With HSE06, we obtain for IrPt (P4/nmm) a lowest optical phonon at the zone centre (negative if imaginary) of 86.70 cm⁻¹.